Formula & Case & Method & Remark & Initial-state chemical shift of the O 1s binding energy from its mean in the defect-free film [eV] & ΔEB(O 1s, initial state) with respect to the same site in the defect-free cell [eV] \\
\hline
a-InGaZnO4 at a low density of 5.53 g/cm³ & O atom (bonded to 4 In; 3.24 Å from the defect) at an O vacancy holding one H (charge +1; as H on metal; the missing O was bonded to 2 In and 1 Zn; nearest metals In at 1.9 Å, In at 2.0 Å, In at 3.2 Å, Zn at 3.4 Å and In at 3.4 Å) & r2SCAN meta-GGA & not checked against measurements; a learned potential made the glass; includes a lasting rearrangement of the glass; without the cell's charged background, about 0.2 eV higher per unit of positive charge; with the core hole its sign may differ & -0.62 & -0.27 \\